Formula & Case & Theory & Remark & Result \\
\hline
metathesis reaction Nb(CH3)3Cl2 + BH3 → NbH(CH3)2Cl2 + BH2CH3 in the gas phase & - & PW6B95-D3(BJ)//ωB97X-D3(BJ) & not checked against measurements & reaction enthalpy at 298 K -25.0 kJ/mol \\
gas-phase reaction In(CH3)2F + HF → In(CH3)F2 + CH4 & - & CCSD(T)//ωB97X-D3(BJ) & - & reaction enthalpy at 298 K -73.6 kJ/mol \\
insertion channel of the gas-phase SiF2 + GeH4 reaction leading to GeH3SiHF2 & - & r2SCAN-D4//ωB97X-D3(BJ) & - & reaction enthalpy at 298 K -152.4 kJ/mol \\
gas-phase ligand exchange Ni(dmap)2 + SiH(CH3)3 → NiH(dmap) + Si(CH3)3(OCH(CH2N(CH3)2)(CH3)) & dmap: 1-dimethylamino-2-propoxide & r2SCAN-D4//ωB97X-D3(BJ) & not checked against measurements & reaction enthalpy at 298 K 82.0 kJ/mol \\
gas-phase reaction InCl3 + CH3SH → In(CH3S)Cl2 + HCl & - & ωB97M-V//ωB97X-D3(BJ) & - & reaction enthalpy at 298 K 19.1 kJ/mol; Gibbs energy of reaction at 100 °C and 1 bar 22.3 kJ/mol; Gibbs energy of reaction at 200 °C and 1 bar 23.6 kJ/mol; Gibbs energy of reaction at 300 °C and 1 bar 24.9 kJ/mol; Gibbs energy of reaction at 400 °C and 1 bar 26.2 kJ/mol \\
the gas-phase protolysis Si(CH3)(N(CH3)2)(NH2)2 + NH3 → Si(N(CH3)2)(NH2)3 + CH4 & - & PW6B95-D3(BJ)//ωB97X-D3(BJ) & - & reaction enthalpy at 298 K -71.8 kJ/mol \\
metathesis reaction SiH3N(CH3)2 + BBr3 → SiH2BrN(CH3)2 + BHBr2 in the gas phase & - & PBE0-D3(BJ)//ωB97X-D3(BJ) & not checked against measurements & reaction enthalpy at 298 K -47.1 kJ/mol \\
gas-phase protolytic ligand exchange between MoI4 and HN(CH3)2 forming Mo(N(CH3)2)I3 and HI & - & r2SCAN-D4//ωB97X-D3(BJ) & the same calculation in ωB97M-V missed its lab check on transition metals' reaction enthalpies & reaction enthalpy at 298 K 21.3 kJ/mol \\
ligand exchange between RhH(CO)4 and SiH3N(CH3)2 to give Rh(N(CH3)2)(CO)4 and SiH4 in the gas phase & - & PW6B95-D3(BJ)//ωB97X-D3(BJ) & not checked against measurements & reaction enthalpy at 298 K 140.0 kJ/mol \\
the gas-phase oxidative addition RhCl(CO) + SiHCl3 → RhH(SiCl3)Cl(CO) & - & PBE0-D3(BJ)//ωB97X-D3(BJ) & the same calculation in ωB97M-V missed its lab check on transition metals' reaction enthalpies & reaction enthalpy at 298 K -180.4 kJ/mol \\
gas-phase protolytic ligand exchange between ScCl3 and CH3C(O)OH forming Sc(CH3C(O)O)Cl2 and HCl & - & CCSD(T)//ωB97X-D3(BJ) & the same calculation in ωB97M-V missed its lab check on transition metals' reaction enthalpies & reaction enthalpy at 298 K -78.5 kJ/mol \\
gas-phase reaction WBr3F2 + HF → WBr2F3 + HBr & - & PBE0-D3(BJ)//ωB97X-D3(BJ) & the same calculation in ωB97M-V missed its lab check on transition metals' reaction enthalpies; strong spin-orbit coupling is left out & reaction enthalpy at 298 K 5.1 kJ/mol \\
metathesis reaction GaH2(C2H5) + AlH3 → GaH3 + AlH2(C2H5) in the gas phase & - & r2SCAN-D4//ωB97X-D3(BJ) & not checked against measurements & reaction enthalpy at 298 K -8.9 kJ/mol \\
gas-phase reaction WCl3I3 + HI → WCl2I4 + HCl & - & PBE0-D3(BJ)//ωB97X-D3(BJ) & the same calculation in ωB97M-V missed its lab check on transition metals' reaction enthalpies & reaction enthalpy at 298 K -0.9 kJ/mol \\
gas-phase reaction CH2CCHNCH2 → CH2NCHCCH + H & - & RPBE//PBE0-D3(BJ) & not checked against measurements & reaction enthalpy at 298 K 332.7 kJ/mol \\
metathesis reaction AlH(CH3)2 + GeH4 → AlH2(CH3) + GeH3CH3 in the gas phase & - & CCSD(T)//ωB97X-D3(BJ) & not checked against measurements & reaction enthalpy at 298 K 14.0 kJ/mol \\
gas-phase oxidative addition Mo(EtCp)2 + CH3OH → MoH(CH3O)(EtCp)2 & - & PBE0-D3(BJ)//ωB97X-D3(BJ) & the same calculation in ωB97M-V missed its lab check on transition metals' reaction enthalpies & reaction enthalpy at 298 K -96.9 kJ/mol \\
the gas-phase ligand exchange TaH2Cl3 + BH3 → TaH3Cl2 + BH2Cl & - & PBE0-D3(BJ)//ωB97X-D3(BJ) & not checked against measurements & reaction enthalpy at 298 K 48.9 kJ/mol \\
gas-phase oxidative addition CuCp + SiH4 → CuH(SiH3)Cp & - & ωB97M-V//ωB97X-D3(BJ) & this method missed its lab check on transition metals' reaction enthalpies; a species has a lower, rearranged form; a species is a high-lying triplet, not what would really form & reaction enthalpy at 298 K 184.2 kJ/mol; Gibbs energy of reaction at 100 °C and 1 bar 216.1 kJ/mol; Gibbs energy of reaction at 200 °C and 1 bar 225.4 kJ/mol; Gibbs energy of reaction at 300 °C and 1 bar 234.5 kJ/mol; Gibbs energy of reaction at 400 °C and 1 bar 243.5 kJ/mol \\
gas-phase reaction Ta(CH3O)5 + N2H4 → Ta(NH2NH)(CH3O)4 + CH3OH & - & PBE0-D3(BJ)//ωB97X-D3(BJ) & the same calculation in ωB97M-V missed its lab check on transition metals' reaction enthalpies & reaction enthalpy at 298 K 30.4 kJ/mol \\
Pt(CH2)(CH3)(CO)2 + HCl abstraction channel of the gas-phase Cl + Pt(CH3)2(CO)2 reaction & - & r2SCAN-D4//ωB97X-D3(BJ) & the same calculation in ωB97M-V missed its lab check on transition metals' reaction enthalpies & reaction enthalpy at 298 K -40.9 kJ/mol \\
metathesis reaction WH3Br2 + SiH4 → WH4Br + SiH3Br in the gas phase & - & ωB97M-V//ωB97X-D3(BJ) & not checked against measurements; strong spin-orbit coupling is left out & reaction enthalpy at 298 K 70.8 kJ/mol; Gibbs energy of reaction at 100 °C and 1 bar 63.2 kJ/mol; Gibbs energy of reaction at 200 °C and 1 bar 60.7 kJ/mol; Gibbs energy of reaction at 300 °C and 1 bar 58.1 kJ/mol; Gibbs energy of reaction at 400 °C and 1 bar 55.4 kJ/mol \\
insertion channel of the gas-phase SiCl2 + Ti(CH3)Cl3 reaction leading to Ti(SiCl2CH3)Cl3 & - & PW6B95-D3(BJ)//ωB97X-D3(BJ) & the same calculation in ωB97M-V missed its lab check on transition metals' reaction enthalpies & reaction enthalpy at 298 K -153.6 kJ/mol \\
the gas-phase ligand exchange Al(C2H5)(CH3)Cl + Zn(C2H5)2 → Al(C2H5)2Cl + Zn(C2H5)(CH3) & - & r2SCAN-D4//ωB97X-D3(BJ) & not checked against measurements & reaction enthalpy at 298 K -1.8 kJ/mol \\